First-principles data

## Nb₂VS₆ [P3̄1m]
HISS results
remark: doubtful
calculated energy band gap: 0.29 eV